DFT results

1. C8H15N3O2S [P-1]: r²SCAN+rVV10 shortest H–N bond length 1.02 Å, shortest C–H bond length 1.08 Å, shortest C–O bond length 1.25 Å, shortest C–N bond length 1.36 Å, shortest C–S bond length 1.69 Å
2. BaVNiP2 [I-4m2, #119]: DFT-r2SCAN shortest Ni–P bond length 2.31 Å, shortest V–P bond length 2.31 Å, shortest Ba–P bond length 3.38 Å
3. Zn3AsAt3 [Pm, #6]: r²SCAN+rVV10 shortest Zn–As bond length 2.37 Å, shortest Zn–At bond length 2.70 Å
4. LaNi2GaN [Cmcm, #63]: DFT-r2SCAN shortest Ni–N bond length 1.89 Å, shortest Ni–Ga bond length 2.43 Å, shortest La–N bond length 2.60 Å
5. SrCo2Ga9 [P6/mmm, #191]: DFT-r2SCAN shortest Co–Ga bond length 2.26 Å, shortest Sr–Ga bond length 3.44 Å
6. MgScZr2N4 [Imma]: DFT-r2SCAN shortest Zr–N bond length 2.24 Å, shortest Sc–N bond length 2.27 Å, shortest Mg–N bond length 2.28 Å
7. Nb2Se3 [C2/m, #12]: r²SCAN+rVV10 shortest Nb–Se bond length 2.57 Å
8. MgAg14Sn [P4/mmm, #123]: DFT-r2SCAN closest Ag–Ag contact distance 2.89 Å, shortest Ag–Sn bond length 2.92 Å, shortest Mg–Ag bond length 2.92 Å
9. Ag2GaSbTe4 [Fmm2]: r²SCAN+rVV10 shortest Ga–Te bond length 2.59 Å, shortest Ag–Te bond length 2.78 Å, shortest Sb–Te bond length 2.89 Å
10. K2Cu3CdF12 [R-3m, #166]: DFT-r2SCAN shortest Cu–F bond length 1.88 Å, shortest Cd–F bond length 2.26 Å, shortest K–F bond length 2.75 Å
11. K2BaPb4 [C2/c]: DFT-r2SCAN closest Pb–Pb contact distance 3.09 Å, shortest K–Pb bond length 3.53 Å, shortest Ba–Pb bond length 3.80 Å
12. YScNiRh [F-43m, #216]: DFT-r2SCAN shortest Sc–Ni bond length 2.85 Å, shortest Y–Ni bond length 2.85 Å, shortest Y–Rh bond length 2.85 Å
13. VRuIrGa [F-43m, #216]: DFT-r2SCAN shortest Ru–Ga bond length 2.60 Å, shortest V–Ir bond length 2.60 Å, shortest V–Ru bond length 2.60 Å
14. MnS2O6F2 [P-3, #147]: r²SCAN+U+rVV10 shortest S–O bond length 1.45 Å, shortest S–F bond length 1.56 Å, shortest Mn–O bond length 2.16 Å
15. Rb2AuBr7 [I4/mmm, #139]: r²SCAN+rVV10 shortest Au–Br bond length 2.46 Å, closest Br–Br contact distance 2.55 Å, shortest Rb–Br bond length 3.97 Å
16. BaIr2Si2 [I4/mmm, #139]: DFT-r2SCAN shortest Ir–Si bond length 2.37 Å, shortest Ba–Si bond length 3.45 Å
17. K2B6H6 [Fm-3m, #225]: DFT-r2SCAN shortest B–H bond length 1.20 Å, shortest K–H bond length 3.11 Å
18. CaCuAu3 [I4mm, #107]: DFT-r2SCAN shortest Cu–Au bond length 2.44 Å, shortest Ca–Cu bond length 3.12 Å
19. C5H5ClN4 [Cmce, #64]: r²SCAN+rVV10 shortest H–N bond length 1.06 Å, shortest C–H bond length 1.08 Å, shortest C–N bond length 1.31 Å, shortest H–Cl bond length 1.96 Å
20. AgAu4 [C2/m, #12]: DFT-r2SCAN shortest Ag–Au bond length 2.88 Å, closest Au–Au contact distance 2.89 Å
21. Co5Ni4Rh [P1, #1]: DFT-r2SCAN closest Co–Co contact distance 2.43 Å, shortest Co–Ni bond length 2.46 Å, shortest Co–Rh bond length 2.50 Å
22. FeCo3Pt4 [Pmma]: DFT-r2SCAN shortest Co–Pt bond length 2.60 Å, shortest Fe–Pt bond length 2.65 Å
23. elpasolite Cs2LiEuCl6: r²SCAN+rVV10 shortest Li–Cl bond length 2.56 Å, shortest Eu–Cl bond length 2.67 Å, shortest Cs–Cl bond length 3.70 Å
24. Y2Ir7B3 [P6/mmm]: DFT-r2SCAN shortest Ir–B bond length 2.14 Å, closest Ir–Ir contact distance 2.68 Å, shortest Y–Ir bond length 3.04 Å
25. NiInGe [F-43m, #216]: DFT-r2SCAN shortest Ni–Ge bond length 2.57 Å, shortest Ni–In bond length 2.57 Å
26. Rb3MoBr6 [P21/c, #14]: r²SCAN+U+rVV10 shortest Mo–Br bond length 2.62 Å, shortest Rb–Br bond length 3.26 Å
27. LiPdPtGa [I-4m2, #119]: DFT-r2SCAN shortest Li–Pd bond length 2.61 Å, shortest Li–Pt bond length 2.61 Å, shortest Pd–Ga bond length 2.61 Å
28. Fr2KMn2F7 [I4/mmm, #139]: r²SCAN+U shortest Mn–F bond length 2.07 Å, shortest K–F bond length 2.95 Å, shortest Fr–F bond length 3.05 Å
29. SrW4O12 [Im-3m, #229]: r²SCAN+U shortest W–O bond length 1.92 Å, shortest Sr–O bond length 2.68 Å
30. Ba7Pt2Au2In [I4/mmm]: DFT-r2SCAN shortest Ba–Pt bond length 2.96 Å, shortest Ba–Au bond length 3.20 Å, shortest Ba–In bond length 4.24 Å
31. FrRaP [Pnma, #62]: r²SCAN+rVV10 shortest Ra–P bond length 3.28 Å, shortest Fr–P bond length 3.68 Å
32. K2CuGeBr5 [Cmc21]: r²SCAN+rVV10 shortest Cu–Br bond length 2.37 Å, shortest Ge–Br bond length 2.63 Å, shortest K–Br bond length 3.17 Å